First-principles data

TaMnPd₆ (P4/mmm, No. 123), at 15 GPa by PBEsol+DMFT => largest lasting moment of a d shell in the paramagnet 4.057 μB, largest instantaneous moment of a d shell 4.136 μB
Mn₂CoPt₂Pd₃ (Amm2, No. 38) by PBEsol+DMFT => largest lasting moment of a d shell in the paramagnet 3.997 μB, largest instantaneous moment of a d shell 4.092 μB
TiMnCo₄Si₂ (P4/nmm, No. 129) by PBEsol+DMFT => largest lasting moment of a d shell in the paramagnet 3.277 μB, largest instantaneous moment of a d shell 3.481 μB
Ni₂BC (P2₁/m, No. 11) by PBEsol+DMFT => largest lasting moment of a d shell in the paramagnet 0.058 μB, largest instantaneous moment of a d shell 1.044 μB, mass enhancement of the quasiparticles 1.237
RhNi₆Au (P4/mmm, No. 123) by PBEsol+DMFT => largest lasting moment of a d shell in the paramagnet 0.348 μB, largest instantaneous moment of a d shell 1.228 μB, mass enhancement of the quasiparticles 2.015
Ir₃Fe₃Pt (Cmcm, No. 63) by PBEsol+DMFT => largest lasting moment of a d shell in the paramagnet 2.215 μB, largest instantaneous moment of a d shell 2.607 μB
CrMoPt₂Ni₁₂ (Cmmm, No. 65) by PBEsol+DMFT => largest lasting moment of a d shell in the paramagnet 2.400 μB, largest instantaneous moment of a d shell 3.034 μB, mass enhancement of the quasiparticles 2.322
AlB2-type chromium diboride (P6/mmm, No. 191), -1.5% biaxial strain in the (0001) plane by PBEsol+DMFT => largest lasting moment of a d shell in the paramagnet 0.821 μB, largest instantaneous moment of a d shell 2.037 μB, mass enhancement of the quasiparticles 2.102